crystal  symmetry  theory  result
W2CoB2  Immm  r2SCAN+rVV10  net magnetization 0.00 μB per atom
O$_8$Ra$_2$Ru$_3$  C2/m  r2SCAN  G 29 GPa; E 81 GPa